First-principles data

a hydrogen-like model (on r2SCAN's band mass) gives substitutional Mg on the Na site (Mg$_{\mathrm{Na}}$) in NaB$_3$ in No. 127 (remark: a hydrogen-like estimate) a dopant donor level below the conduction-band bottom of 0.09 eV and a defect's deepest level, from the nearer band edge of 0.09 eV.